Calculated properties

At the r²SCAN level, Zr<sub>4</sub>Cu<sub>3</sub> intermetallic (I4/mmm, No. 139) shows a nearest neighbours (Cu–Cu) of 2.58 Å and a nearest neighbours (Zr–Cu) of 2.80 Å.

According to r²SCAN, LaMgPdCu intermetallic (R3m, No. 160) has a nearest neighbours (Mg–Pd) of 2.68 Å, a nearest neighbours (Mg–Cu) of 2.69 Å and a nearest neighbours (La–Cu) of 2.96 Å.

At the r2SCAN+rVV10 level, the cesium nickel thorium selenide CsNiThSe<sub>3</sub> (P-1, No. 2) shows a nearest neighbours (Ni–Ni) of 2.40 Å, a nearest neighbours (Ni–Se) of 2.41 Å, a nearest neighbours (Th–Se) of 2.82 Å and a nearest neighbours (Cs–Se) of 3.50 Å.

At the r2SCAN+rVV10 level, the potassium iron selenide K<sub>2</sub>FeSe<sub>2</sub> (Ibam, No. 72) shows a nearest neighbours (Fe–Se) of 2.47 Å and a nearest neighbours (K–Se) of 3.28 Å.

At the r²SCAN level, MgNiRuSn intermetallic (F-43m, No. 216) shows a nearest neighbours (Mg–Ni) of 2.69 Å, a nearest neighbours (Mg–Ru) of 2.69 Å and a nearest neighbours (Ni–Sn) of 2.69 Å.

According to r²SCAN, the strontium osmium oxide SrOsO<sub>3</sub> (C2/m, No. 12) has a nearest neighbours (Os–O) of 1.86 Å and a nearest neighbours (Sr–O) of 2.59 Å.

According to r²SCAN, Na3LiHf2O6 (C2/m) has a nearest neighbours (Hf–O) of 2.09 Å, a nearest neighbours (Li–O) of 2.26 Å and a nearest neighbours (Na–O) of 2.31 Å.

According to r²SCAN, the silver tin selenide AgSnSe<sub>2</sub> (P4/mmm, No. 123) has a nearest neighbours (Ag–Se) of 2.82 Å and a nearest neighbours (Sn–Se) of 2.82 Å.

According to r2SCAN+U+rVV10, KCuSbBr<sub>6</sub> (C2, No. 5) has a nearest neighbours (Cu–Br) of 2.44 Å, a nearest neighbours (Sb–Br) of 2.68 Å and a nearest neighbours (K–Br) of 3.21 Å.

According to r2SCAN+rVV10, the zirconium bromide ZrBr<sub>2</sub> (R3m, No. 160) has a nearest neighbours (Zr–Br) of 2.74 Å.

At the r²SCAN level, the cesium aluminum oxide Cs<sub>3</sub>AlO<sub>3</sub> (P2<sub>1</sub>/c, No. 14) shows a nearest neighbours (Al–O) of 1.75 Å and a nearest neighbours (Cs–O) of 2.79 Å.

According to r²SCAN, Co<sub>4</sub>Pt<sub>3</sub> intermetallic (I4/mmm, No. 139) has a nearest neighbours (Co–Co) of 2.45 Å and a nearest neighbours (Co–Pt) of 2.62 Å.